PdCuAl₂ (Fm3̄m, No. 225); AM05; density of electronic states g(E) within roughly 0.2 eV on either side of the Fermi level 0.204 states/eV per atom; Fermi velocity averaged over the Fermi surface 11.98 10⁵ m/s
CrSn₂ (P6₂22, No. 180); hybrid DFT (HSE06) (remark: not the ground state); density of electronic states g(E) within roughly 0.2 eV on either side of the Fermi level 0.438 states/eV per atom; spin polarization near E_F 4.70 %; largest local magnetic moment (spin contribution) 4.288 μ_B